Computed values

* Mn in the symmetric tilt Σ3(112)/[1-10] GB of fcc Rh, areal solute density 1/0.71 nm⁻²: RPBE (remark: the same calculation in r2SCAN missed its lab check) lowest segregation energy, referenced to a substitutional site in bulk Rh (negative values favour segregation) -0.03 eV
* Mo at the coincidence interface of Rh(111) with β-Si3N4(0001), one solute atom per 1.56 nm², matched at 25:3 surface cells, rotated by 30°, Si3N4 strained by 2% and 2%: r²SCAN (remark: not checked against measurements; an idealized interface, with no sites tried inside the Si3N4) lowest segregation energy, referenced to a substitutional site in bulk Rh (negative values favour segregation) -0.23 eV
* interfacial Si in the Rh(111)/Ta-TaN(0001) coincidence interface (Ta-terminated TaN, WC structure type), substituting for Rh 3.3 Å from the interface plane, one solute atom per 1.00 nm², matched at 16:13 surface cells, rotated by 13.9°, TaN strained by 1.5% and 1.5%: r²SCAN (remark: not checked against measurements; an idealized interface, with no sites tried inside the TaN) segregation energy relative to a substitutional site in bulk Rh (negative = favorable segregation) 0.07 eV
* Si at the coincidence interface of Rh(111) with Al-terminated α-Al2O3(0001), most stable interstitial site, one solute atom per 0.75 nm², matched at 3:1 surface cells, rotated by 30°, Al2O3 strained by -2.2% and -2.2%: r²SCAN (remark: not checked against measurements; an idealized interface, with no sites tried inside the Al2O3; the cell's two interfaces act on each other across the thin layer; the host has moments that may be an artifact) segregation energy relative to a substitutional site in bulk Rh (negative = favorable segregation) -0.15 eV
* aluminum at the coincidence-lattice interface of rhodium (111) with the nitrogen-terminated (111) face of TiN, substitution at the most compressed Rh site, coverage one solute per 1.00 nm², 16 and 13 surface cells matched, relative rotation 13.9°, TiN strained -0.4% and -0.4%: r²SCAN (remark: not checked against measurements; an idealized interface, with no sites tried inside the TiN) segregation energy relative to a substitutional site in bulk Rh (negative = favorable segregation) -0.19 eV
* Ta at the Rh(111)/α-quartz SiO2(0001) coincidence interface with O-terminated SiO2, 0.81 nm² of interface per solute atom, surface cell ratio 13:4, relative rotation 13.9°, residual SiO2 strain -1.5% / -1.5%: PBEsol (remark: not checked against measurements; an idealized interface, with no sites tried inside the SiO2) lowest segregation energy, referenced to a substitutional site in bulk Rh (negative values favour segregation) -1.80 eV
* Cl at the coherent Rh(111)/Ru(0001) interface, substitutional Rh site, distance to interface 1.1 Å, area per solute atom 0.75 nm², surface unit cell ratio 1:1, rotation angle 0°, Ru strain -0.6% and -0.6%: r²SCAN (remark: not checked against measurements; an idealized interface, with no sites tried inside the Ru) segregation energy relative to a substitutional site in bulk Rh (negative = favorable segregation) 0.26 eV
* Cl at the coincidence interface of Rh(111) with bcc Ta(110), substituting on the most compressed Rh site, one solute atom per 0.75 nm², matched at 6:5 surface cells, rotated by 19.5°, Ta strained by -0.4% and -2.4%: r²SCAN (remark: not checked against measurements; an idealized interface, with no sites tried inside the Ta) segregation energy relative to a substitutional site in bulk Rh (negative = favorable segregation) -0.49 eV